the gas-phase dissociative electron attachment e⁻ + AlEt2Cl → AlEt2⁻ + Cl was studied in ωB97M-V//ωB97X-D3(BJ) (remark: not checked against measurements), where its thermodynamic threshold (T = 0 K) equals 4.33 eV.
the gas-phase EI fragmentation SbHCl2 + e⁻ → [SbHCl]⁺ + Cl + 2e⁻ was studied in ωB97M-V//ωB97X-D3(BJ) (remark: not checked against measurements), where its thermodynamic threshold (T = 0 K) equals 11.74 eV.
Within r2SCAN+rVV10, polar o-HfO2 with 6.25% of the cations replaced by Ba and 3.12% of the O sites left vacant as compensation (stress-free, one Hf30Ba2O62 SQS, most favourable unconstrained ferroelectric reversal path identified in a cell of 32 f.u.) (remark: not checked against measurements) is found to have a transition-state energy for polarization switching, relative to the initial polar state of 23.8 meV per formula unit.
amorphous gallium zinc oxide (1:5 Ga:Zn) with one O replaced by Cl (O site with d(O–Ga) = 1.84 Å and d(O–Zn) = 1.96, 2.06, 2.15 Å in the defect-free cell) was studied in HSE06 (relaxed in HSE06) (remark: a learned potential made the glass; not checked against measurements; one site in one model; the ion has left its site, so it's more like an interstitial near a neutral vacancy), where its charge-state transition level (1+/1−) under the CBM equals 0.08 eV.
An O atom (bonded to 1 In and 2 Ga at 1.83 to 2.18 Å) in amorphous InGaO_x (In/Ga = 1/5) (quenched, defect-free, sample ID 2) was studied in r2SCAN with semicore states (remark: such values missed their lab check; a learned potential made the glass), where its ¹⁷O quadrupolar coupling constant C_Q equals 6.14 MHz.
An H atom (neighbours Zn at 1.78 Å (which has 4 O); nearest O at 2.42 and 2.43 Å) with the most spin in its sphere at interstitial H (charge 0; as H on metal; nearest metals Zn at 1.8 Å, Ga at 2.5 Å, Ga at 2.9 Å, Ga at 3.0 Å and Ga at 3.1 Å) in amorphous oxide with a metal composition of In:Ga:Zn = 1:2:1 was studied in HSE06 on r2SCAN geometries (remark: a learned potential made the glass; this form is never the stable one in HSE06), where its ¹H a_iso equals 1173 MHz, its ¹H hyperfine coupling tensor principal component (smallest in magnitude) equals 1170 MHz, its principal value of A(¹H) with the second-largest magnitude equals 1171 MHz and its ¹H hyperfine coupling tensor principal component (largest in magnitude) equals 1178 MHz.
Within rev-vdW-DF2, cyclo[CH(CH3)CH2CH2CH2CH2] adsorbed on Al/Sc-terminated Al3Sc(111) (remark: this method missed its lab check) is found to have an adsorption energy E_ads (negative = bound) of -0.55 eV and an E_form using CH4 gas and H2 gas as references of 3.45 eV.
Within r2SCAN, an extra Au atom in amorphous Pd78Cu6Si16 (relaxed from the largest voids, mean over sites) (remark: a learned potential made the glass) is found to have a Bader charge of Au at the transition state of the easiest hop of -0.31 e, a volume enclosed by the zero-flux surfaces around Au at the lowest-barrier hop's saddle point of 18.0 Å³, a magnetic moment of Au at the saddle point of the jump with the lowest migration barrier of 0.0 Bohr magnetons and a distance between Au and the closest neighboring atom at the saddle point of the lowest-barrier jump of 2.48 Å.
Within HSE06-D3//r2SCAN+rVV10, ZrCp(NMe2)3 adsorbed on Si(111), with one H on each top Si atom (coverage 0.87 per nm², intact) (remark: not checked against measurements) is found to have an adsorption energy (negative if bound) of -0.75 eV.
adsorbed Br2 on the NH-terminated TiN(111) surface, with NH groups occupying all of the next N positions (coverage 1.08 per nm², reacted: split into Br (on Ti) and Br (unbound), 1 Br-Br bond opened) was studied in vdW-DF2 (remark: not checked against measurements; an idealized termination), where its reactive adsorption energy from the gas (negative if exothermic) equals -2.75 eV.
A Co atom (in C10H9Co2O4; bonded to 4 C and Co, and to 2 Al and 2 Ru of the surface) of reacted dicobalt hexacarbonyl tert-butylacetylene (split into C10H9Co2O4 (on Al and Ru), 2 × CO (on Ru) and H (on Ru)) on bare (110) face of RuAl (1.00 nm⁻² coverage) was studied in r2SCAN+rVV10 (remark: other products may be lower), where its shortest Co–C bond length equals 1.75 Å, its Co-C bond length (max) equals 2.08 Å, its d(Co–Co) equals 2.60 Å, its closest Co–Al contact distance to the surface equals 2.53 Å, its distance from Co to the farthest surface Al atom bonded to it equals 2.58 Å and its closest Co–Ru contact distance to the surface equals 2.59 Å.
An O atom (bonded to 3 Ga at 1.87 to 1.88 Å) in amorphous Ga2O3 (defect-free, quenched sample 4) was studied in HSE06 on r2SCAN geometries (remark: such values missed their lab check; a learned potential made the glass), where its ¹⁷O quadrupolar coupling constant C_Q equals 6.42 MHz.
Within PBE0-D3(BJ)//ωB97X-D3(BJ), gaseous OsI4 (name: osmium tetraiodide) (remark: not checked against measurements) is found to have a vertical IP of 7.89 eV and an adiabatic EA of 3.21 eV.
Within LAK with a full core hole on r2SCAN geometries, an O atom (neighbours Ga at 1.84 Å (which has 4 O), Ga at 1.91 Å (3 O), In at 2.16 Å (6 O); 3.09 Å from the defect) at an O vacancy (charge 0; the missing O was bonded to 2 In, 1 Ga and 1 Zn; nearest metals Ga at 1.7 Å, Zn at 1.7 Å, In at 2.5 Å, In at 3.0 Å and Ga at 3.5 Å) in amorphous In-Ga-Zn oxide (In:Ga:Zn = 5:1:3) (1 eV broadening, energy scale calibrated to ZnO's measured peak) (remark: such values missed their lab check; a learned potential made the glass) is found to have an oxygen K-edge photoabsorption onset (defined by σ reaching 0.25 Mb) of 532.12 eV, a normalized first moment of the O K-edge XAS spectrum over 528–548 eV of 538.52 eV, a 1st peak energy in O K-XANES (of 3 peaks) of 535.4 eV, an E_peak (O K-edge XAS, 2nd of 3 peaks) of 538.7 eV and a hν at O K-edge XAS peak 3 of 3 of 545.6 eV.
an unsupported 6-cation-layer (001) slab cleaved from ferroelectric o-ZrO2 (Pca21) (1 by 2 cell, polar axis c, positive face gains 3 F⁻ and negative face has as many O swapped out for F per 53 Å² cell) was studied in r2SCAN+rVV10 (remark: not checked against measurements), where its percentage change from bulk in the separation of cation layers 1 and 2 (labelled from the positively polarised face) equals -0.2 %, its percentage change from bulk in the separation of cation layers 2 and 3 (labelled from the positively polarised face) equals 0.1 %, its percentage change from bulk in the separation of cation layers 3 and 4 (labelled from the positively polarised face) equals 0.1 %, its percentage change from bulk in the separation of cation layers 4 and 5 (labelled from the positively polarised face) equals 0.5 % and its percentage change from bulk in the separation of cation layers 5 and 6 (labelled from the positively polarised face) equals 0.4 %.
Within rev-vdW-DF2 on r2SCAN+rVV10 geometries, the reaction Si-H + HCl → Si-Cl + H2 of one molecule with one Si-H bond in amorphous SiCN:H with a hydrogen content of 39 at.% (simulation cell Si36N22C28H54) (lowest value found among bonds of this type) (remark: the same calculation in r2SCAN+rVV10 missed its lab check on reaction energies; the glass is a bond-switching model) is found to have an E_products − E_reactants (free molecule and empty glass as reactants, byproduct removed to the gas phase) of -1.19 eV.
Within PBE0-D3(BJ)//ωB97X-D3(BJ), the exit-channel complex of the gas-phase Si(CH3)3(OCH3) + Si(O)(OSiH3)3 → Si(CH2)(CH3)2(OCH3) + Si(OH)(OSiH3)3 reaction (doublet; second reactant: a molecular model of a non-bridging oxygen, which is an Si-O radical; surface modeled: silica) (remark: not checked against measurements) is found to have a H(298 K) − ΣH(free reactants, 298 K) of -128.2 kJ mol⁻¹.
an O vacancy with added 2 H near the interface of orthorhombic Hf0.5Zr0.5O2(100) on amorphous SiO2 (offset 0.3 Å from interface no. 1 toward the interior of the orthorhombic Hf0.5Zr0.5O2) was studied in r2SCAN (remark: one site in one model; a metastable level in HSE06; the passivant doesn't stay bonded at the defect; the same calculation in HSE06 missed its lab check), where its CTL (+4/+3) relative to the o-Hf0.5Zr0.5O2 VBM equals 3.91 eV and its CTL (+3/+2) relative to the o-Hf0.5Zr0.5O2 VBM equals 0.05 eV.
Within LDA, oxygen-deficient wurtzite Zn0.67Mg0.33O (2.08% of O sites vacant, no charge compensation) (cell and ions relaxed to zero stress, one Zn32Mg16O47 SQS cell, single ferroelectric domain) (remark: the same calculation in r2SCAN+rVV10 missed its lab check) is found to have a piezoelectric strain constant d33 of 14.4 pm/V, a piezoelectric strain constant d31 of -6.7 pm/V, a piezoelectric strain constant d15 of -10.9 pm/V and a d33,f piezo coefficient of a clamped thin film (c-axis direction) of 7.08 pm/V.
the gas-phase dissociative ionization e⁻ + YCp3 → YCp2⁺ + Cp + 2 e⁻ was studied in PBE0-D3(BJ)//ωB97X-D3(BJ) (remark: not checked against measurements), where its thermodynamic threshold (T = 0 K) equals 8.66 eV.
Within PBEsol, Zn and Sn co-doped wurtzite GaN (8.33% and 8.33% of cation sites, respectively) (zero pressure, one Ga40Zn4Sn4N48 SQS) (remark: not checked against measurements) is found to have an electromechanical coupling coefficient k_t² of 2.0 %.
Within r2SCAN-D4//ωB97X-D3(BJ), the gas-phase ion-pair formation e⁻ + Se(OMe) → Se⁻ + OCH3⁺ (rearranged) + e⁻ (remark: not checked against measurements) is found to have a thermodynamic threshold (T = 0 K) of 7.72 eV.
One He atom in a-SiOCN containing 11 at.% H (Si40O40N18C10H14 cell) (most stable site in a single supercell, center 3.01 Å from the nearest unperturbed host atom, shortest guest–host distance d(He–H) = 3.01 Å) was studied in PBE0-D3(BJ) on r2SCAN+rVV10 geometries (remark: not checked against measurements; the glass is a bond-switching model), where its insertion energy (from the gas phase, negative when bound) equals -0.05 eV.
Interstitial Cu in trigonal Te (P3121) (with the pure elements as reservoirs) was studied in HSE06 (remark: an unsure finite-size correction; a lower state may be missing; not checked against measurements), where its formation energy ΔEf with the Fermi level at the center of the bandgap equals 0.56 eV, its equilibrium charge state for a mid-gap Fermi level equals 1 e and its E_form at the VBM (q = +1) equals 0.20 eV.
the gas-phase dissociative electron attachment e⁻ + Ru(EtCp)(CO) → Ru(CO)⁻ + EtCp was studied in ωB97M-V//ωB97X-D3(BJ) (remark: not checked against measurements), where its thermodynamic threshold (T = 0 K) equals 2.67 eV.
An O atom (bonded to 4 Zn; 3.89 Å from the defect) at an O vacancy (charge 0; the missing O was bonded to 2 In and 3 Zn; nearest metals Zn at 2.0 Å, In at 2.0 Å, Zn at 2.1 Å, In at 2.2 Å and Zn at 2.5 Å) in amorphous In-Zn oxide (In:Zn = 1:2) was studied in LAK on r2SCAN geometries (remark: such values missed their lab check; a learned potential made the glass; it may ionize in a larger cell), where its ¹⁷O quadrupolar coupling constant C_Q equals 2.35 MHz.
Within ωB97M-V//ωB97X-D3(BJ), the gas-phase dissociation Sn(OMe)2⁺ (rearranged) → Sn(OMe) + OCH3⁺ (rearranged) (remark: not checked against measurements) is found to have a D(0 K) of 2.30 eV.
Within LAK on r2SCAN geometries, an O atom (bonded to 1 In and 2 Ga; 2.60 Å from the defect) at an O vacancy holding one H (charge +1; as H on metal; the missing O was bonded to 1 In and 2 Ga; nearest metals In at 2.0 Å, Ga at 2.7 Å, Ga at 2.9 Å, Zn at 3.2 Å and Zn at 3.3 Å) in amorphous InGaZnO4 of low density (4.75 g/cm³) (remark: such values missed their lab check; a learned potential made the glass; includes a lasting rearrangement of the glass) is found to have a ¹⁷O quadrupolar coupling constant C_Q of 5.15 MHz.
the reaction Al(N(CH3)2)2(EtCp)* → Al(N(CH3)2)2* + (EtCp)* on Al/Ir-terminated IrAl(110) was studied in rev-vdW-DF2 (remark: this method puts whole depositions too far uphill), where its reaction energy at infinite separation of the adsorbed species equals -0.61 eV.
Within r2SCAN, an In atom (neighbours O at 2.05, 2.12, 2.13, 2.17 and 2.22 Å; nearest metal Zn at 2.92 Å; 2.35 Å from the defect) at an O vacancy (charge +2; the missing O was bonded to 2 In and 1 Zn; nearest metals Zn at 2.1 Å, In at 2.2 Å, In at 2.3 Å, In at 3.3 Å and Zn at 3.5 Å) in amorphous oxide with a metal composition of In:Ga:Zn = 2:1:3 (remark: not checked against measurements; a learned potential made the glass; without the cell's charged background, about 0.2 eV higher per unit of positive charge; with the core hole its sign may differ) is found to have an initial-state contribution to the In 1s binding energy shift from the average over In atoms in the defect-free film of -0.08 eV and a ΔEB(In 1s, initial state) with respect to the same site in the defect-free cell of 0.86 eV.
Within r2SCAN+rVV10, GaCl3 on the bare CoSi2(111) surface, terminated by a complete Si-Co-Si trilayer (adsorbed without dissociation, 0.91/nm²) (remark: partly dissociated, with a bond stretched by over 18%; at best metastable, as a reacted form is lower in r2SCAN+rVV10) is found to have a deformation energy of the surface of 0.17 eV, a molecular deformation energy on adsorption of 2.80 eV, an interaction energy of the strained adsorbate and surface in the distortion/interaction analysis of -5.24 eV, a nonlocal dispersion contribution to the adsorption energy of -0.46 eV, an adsorption-induced change in zero-point energy of 0.01 eV and an ω_max of the adsorbate (harmonic) of 426 cm-1.
gaseous InCl2(dmae) (dmae: 2-dimethylaminoethoxo) was studied in PBE0-D3(BJ), where its dipole moment μ equals 6.44 D, its energy of the highest occupied molecular orbital equals -7.52 eV, its theoretical ΔE_HOMO-LUMO equals 6.16 eV, its E_ZPE equals 387.3 kJ mol⁻¹, its S°(298 K) equals 462 J/(mol K) and its strongest infrared absorption peak, harmonic wavenumber equals 3033 cm-1.